Simulation summary

Nb2Mn3Pd in Ama2 was studied in r2SCAN meta-GGA, where its largest local spin moment inside an integration sphere equals 3.27 μB and its ΔE (lowest non-altermagnetic order minus lowest altermagnetic order) equals -47 meV per magnetic atom.